At the r2SCAN+rVV10 level, the reaction Mo(PhEt)2 → Mo(PhEt)* + PhEt* (Mo(PhEt)2 = bis(ethylbenzene)molybdenum) at a full inhibitor layer of trimethoxy(propyl)silane (bound by Si(nPr)(OMe)3 → SiC5H13O2* + CH3O*; 1.7 per nm²), less one molecule per cell, on clean TiN(100) (1.78 nm² cell) (remark: a spectator ligand has slipped on or left its metal; an unconfirmed saddle; its electronic state is in doubt) shows a Bader charge of the reacting Ti atom at the transition state of 1.81 e, a Bader charge of the reacting N atom at the transition state of -1.80 e and a Bader charge of the reacting Mo atom at the transition state of 1.13 e.
At the r2SCAN+rVV10 level, the reaction SiMe3(NMe2) → SiMe3* + NMe2* (dissociative adsorption) on bare anatase TiO2(101) (1.16 nm² cell) shows a Bader charge of the reacting Ti atom at the transition state of 2.32 e, a Bader charge of the reacting O atom at the transition state of -1.35 e, a Bader charge of the reacting Si atom at the transition state of 2.98 e and a Bader charge of the reacting N atom at the transition state of -1.25 e.